{"formula": "vacant O site with 2 fluorine atoms introduced, located close to where amorphous Al₂O₃ meets the (001) face of bixbyite In₂O₃", "case": "0.1 Å into the amorphous Al2O3 from interface 1", "xc": "HISS", "remark": "one site in one model; a nearby site is lower; a lower state of another sort isn't counted; a lower structure may be missing; not checked against measurements", "binding energy (positive if bound) relative to 2 free F atoms (Fermi level at the VBM of bixbyite In2O3) [eV]": 3.37, "binding energy (positive if bound) relative to 2 free F atoms (Fermi level at mid-gap of bixbyite In2O3) [eV]": 6.92}
{"formula": "gas-phase dissociation SiPhF3⁻ → SiF3 + Ph⁻", "xc": "ωB97M-V//ωB97X-D3(BJ)", "remark": "not checked against measurements; the ion is at best metastable; a dipole-bound anion wouldn't show in this basis", "D(0 K) [eV]": 3.61}
{"formula": "CdTe", "sg": "F-43m", "case": "Na on Cd's site at the coherent twin boundary on (111), a rotation twin, charge -1", "xc": "DFT-r2SCAN", "QTAIM charge of Na in the site adjacent to the fault plane [e]": 0.82, "distance between sodium and its closest atom, for Na on the site nearest the fault plane [Å]": 2.953, "Bader charge on Na in the bulk-like region far from the fault [e]": 0.82, "nearest-neighbor distance of Na far from the fault [Å]": 2.951}
{"formula": "gas-phase fragmentation of LuI₂⁺ to I⁺ and neutral LuI", "xc": "ωB97M-V//ωB97X-D3(BJ)", "remark": "not checked against measurements; includes a large, rough spin-orbit shift", "D(0 K) [eV]": 6.43}
{"formula": "solution-phase equilibrium [Ni(C₂H₄NO₂)(H₂O)₄]⁺ ⇄ [Ni(C₂H₄NO₂)(OH)(H₂O)₃] + H⁺ (solvent: water)", "case": "ligand, in any protonation state: glycinate", "xc": "PBE0-D3(BJ)/SMD//B3LYP-D4 with 12 explicit outer waters", "remark": "the same calculation in ωB97M-V/SMD missed its lab check; the method's mean absolute error on like measurements is 2.2 log units", "−log₁₀ Ka (T = 25 °C)": 8.0}
{"formula": "SiGe (F-43m) with Al on 0.926% of the Si sites (2.2×10²⁰ cm⁻³)", "case": "ordered alloy, periodic array of neutral dopants, at the undoped r2SCAN lattice, no spin-orbit coupling", "xc": "TASK on r²SCAN geometries", "remark": "the same calculation in HSE06 missed its lab check", "hole optical effective mass [mₑ]": 0.268, "bare plasma energy [eV]": 1.06}
{"formula": "Ni(100) + 25.0 H/nm² (adsorbed on the bare surface)", "case": "0.96 nm² cell", "xc": "r²SCAN+rVV10", "remark": "a rebuilt layer, which a real surface needn't reach; its electronic state is in doubt", "broken back-bond count per simulation cell": 8}
{"formula": "diamond cubic silicon", "case": "(N_Si–Sn_Si) defect complex, charge 0, spin 1/2, about C3v symmetry, nucleus: Si with 4 Si at 2.34 to 2.36 Å, 3.94 Å from the atom with the most spin, mean of 3 alike", "xc": "r²SCAN on HSE06 geometries", "remark": "the isotropic part lacks core polarization", "²⁹Si isotropic hyperfine coupling constant [MHz]": -19.9, "²⁹Si dipolar hyperfine coupling T (A∥ = a_iso + 2T) [MHz]": -2.28}